{"formula": "GdSnN", "sg": "P4/nmm", "case": "at 0.5 GPa", "xc": "WC", "density of electronic states g(E) within roughly 0.2 eV on either side of the Fermi level [states/eV per atom]": 0.482, "degree of spin polarisation around EF [%]": 18.92, "largest on-site spin moment [μ_B]": 6.796}